Si4TiZr in F222, no. 22, +0.8% equibiaxial strain in (010)
functional: PBE
volume: 15.7 Å³/atom

Mg6S7Zn in R-3m, no. 166, [0001] axis strained uniaxially by -0.75%
functional: MACE-MPA-0 (machine-learned potential)
volume: 17.5 Å³/atom

AlO3Sc in R3m, no. 160
functional: PBEsol
lattice constant a: 3.206 Å
lattice constant c: 17.46 Å
density: 3.843 g/cm³
mean distance to the nearest neighbour: 1.911 Å
shortest distance from Al to its first shell of neighbours: 1.853 Å
longest distance from Al to its first shell of neighbours: 1.903 Å
measured: AlO3Sc (perovskite, Pnma): density = 4.28 g/cm³

Cu2GaMnSe4 in I-4, no. 82, [001] axis strained uniaxially by -0.5%
functional: PBEsol
net magnetic moment: 0.50 μB/atom